First-principles data

Compound	Symmetry	Theory	E$_f$ [eV atom⁻¹]	expt.
cesium thallium aluminum fluoride (Cs$_2$TlAlF$_6$)	Fm$\bar{3}$m	DFT-PBE	-2.94	-
YbPdAs	P63/mmc	DFT-r2SCAN	-1.15	-
lanthanum manganese indium oxide (La$_2$MnInO$_6$)	P2$_1$/c	r2SCAN+U+rVV10	-2.95	-
rocksalt rubidium fluoride	Fm$\bar{3}$m	PBE0	-2.75	formation enthalpy -553.1 kJ/mol, or -2.866 eV/atom (298 K)
sodium lanthanum sulfide (NaLaS$_2$)	P$\bar{3}$m1	DFT-r2SCAN	-2.10	-
ordered Na$_{0.5}$Li$_{0.5}$VO$_2$	Amm2	r2SCAN+U	-2.38	-
TiRuSn$_4$ intermetallic	P6$_2$22	DFT-r2SCAN	-0.18	-
Tl2Y2SnS5	R3m	r2SCAN+rVV10	-1.47	-
lithium nickel oxide (LiNi$_3$O$_6$)	R3	DFT-r2SCAN	-1.15	-
spinel cobalt orthogermanate	-	r2SCAN+U+rVV10	-1.58	-
GeS$_4$Y$_2$	Fd$\bar{3}$m	DFT-r2SCAN	-1.71	-
strontium zinc antimonide (SrZnSb$_2$)	I4/mmm	DFT-r2SCAN	-0.68	-
nickel iridium oxide (NiIrO$_4$)	I4$_1$md	r2SCAN+U	-0.99	-
Ge(SO4)(TeO3)	P3	r2SCAN+rVV10	-1.40	-
B$_2$C$_6$Os$_3$W$_7$	P3m1	DFT-r2SCAN	-0.13	-
calcium manganese oxide (CaMn$_2$O$_4$)	Fddd	r2SCAN+U	-2.42	-